Computed values

| compound | case | method | remark | initial-state B 1s BE shift vs. the perfect crystal (avg. of 11 atoms, 3.5 Å from defect center) [eV] |
|---|---|---|---|---|
| cubic AsB | bismuth-on-boron substitution, in the q = +2 charge state | r²SCAN | such values missed their lab check, which had only other elements; one k-point can split like atoms by about 0.3 eV | 0.88 |